DFT results

* a-SiO2 (4.1 OH/nm²), reaction O-H* + Ru(tmm)(CO)3 → O-Ru(CO)3(tmm·H)* (Ru(tmm)(CO)3 = tricarbonyl(trimethylenemethane)ruthenium) at a full inhibitor layer of (dimethylamino)dimethyl(octyl)silane (bound by SiMe2(nOct)(NMe2) + H* → SiC10H23* + C2H7N; 2.8 per nm²), less one molecule per cell,, 1.45 nm² surface unit cell, gas-phase pressure of 10 Pa: transition-state theory on r2SCAN+rVV10 (remark: not checked against measurements; one patch of a glass that a learned potential made; the product can fall back, so it assumes a further step that takes 1 s; the reference layer relaxed to a lower form; the slab has a lower form; with estimated vibrations) log10 of the net rate per site in s⁻¹ at 150 °C, ignoring competing reactions -13.8, log10 of the net rate per site in s⁻¹ at 250 °C, ignoring competing reactions -11.8, log10 of the net rate per site in s⁻¹ at 350 °C, ignoring competing reactions -12.0
* a-HfO2 (6.7 OH/nm²), reaction FC6H4NH2* → FC6H4NH2 at a full inhibitor layer of FC6H4NH2 (bound by FC6H4NH2 + OH* → C6H5NF* + H2O; 3.3 per nm²), surface cell area 1.19 nm²: transition-state theory on rev-vdW-DF2//r2SCAN+rVV10 (remark: r2SCAN+rVV10 missed its lab check on layers' densities and losses; one patch of a glass that a learned potential made; the saddle may be that of another motion) Arrhenius Ea of the forward reaction at 250 °C 0.34 eV, base-10 logarithm of the forward rate constant in s⁻¹ at 250 °C 10.0, base-10 logarithm of the reverse rate coefficient in s⁻¹ at 250 °C 9.6